r²SCAN predicts that the In-Zn pair (In<sub>Ga</sub>–Zn<sub>Ga</sub>) in wurtzite gallium nitride has an E(d = 4.5 Å) − E(nearest pair) for q = -1 (lowest found) of -0.03 eV.

r²SCAN gives the C-P pair (C<sub>Ge</sub>–P<sub>Ge</sub>) in germanium-I an E(d = 4.01 Å) − E(nearest pair) for q = +1 (lowest found) of -0.39 eV, an E(d = 4.71 Å) − E(nearest pair) for q = +1 (lowest found) of -0.49 eV and an E(d = 5.68 Å) − E(nearest pair) for q = +1 (lowest found) of -0.44 eV.

r²SCAN predicts that the C-Y pair (C<sub>O</sub>–Y<sub>Zr</sub>) in monoclinic zirconia (P2<sub>1</sub>/c, no. 14) has an E(d = 4.63 Å) − E(nearest pair) for q = -3 (lowest found) of -0.45 eV and an E(d = 4.94 Å) − E(nearest pair) for q = -3 (lowest found) of -0.51 eV.

r²SCAN predicts that the In-Nb pair (In<sub>Hf</sub>–Nb<sub>Hf</sub>) in baddeleyite-type hafnium oxide has an E(d = 4.54 Å) − E(nearest pair) for q = 0 (lowest found) of 0.15 eV.

r²SCAN predicts that F on C's site next to Mg on Si's site in 4H-SiC (P63mc) has an E(d = 3.61 Å) − E(nearest pair) for q = +1 (lowest found) of 1.82 eV.

r²SCAN gives the Mg-Si pair (Mg<sub>Al</sub>–Si<sub>Al</sub>) in α-alumina an E(d = 3.85 Å) − E(nearest pair) for q = 0 (lowest found) of 0.23 eV.

r²SCAN gives the Cu-S pair (Cu<sub>Ga</sub>–S<sub>As</sub>) in zinc-blende gallium arsenide an E(d = 4.7 Å) − E(nearest pair) for q = -1 (lowest found) of 0.44 eV.

r²SCAN predicts that the Sn-Sn pair (Sn<sub>Si</sub>–Sn<sub>Si</sub>) in silicon-I has an E(d = 3.85 Å) − E(nearest pair) for q = 0 (lowest found) of -0.05 eV, an E(d = 4.52 Å) − E(nearest pair) for q = 0 (lowest found) of -0.11 eV and an E(d = 5.45 Å) − E(nearest pair) for q = 0 (lowest found) of -0.09 eV.

r²SCAN predicts that the F-Na pair (F<sub>O</sub>–Na<sub>Zn</sub>) in wurtzite zinc oxide (P6<sub>3</sub>mc, no. 186) has an E(d = 3.23 Å) − E(nearest pair) for q = 0 (lowest found) of 0.52 eV, an E(d = 3.79 Å) − E(nearest pair) for q = 0 (lowest found) of 0.55 eV and an E(d = 4.57 Å) − E(nearest pair) for q = 0 (lowest found) of 0.54 eV.